* Y2HfAs3 (P-3m1, trigonal): LDA (VWN) density of states N(E) averaged over approximately EF ± 0.2 eV 0.293 states/eV per atom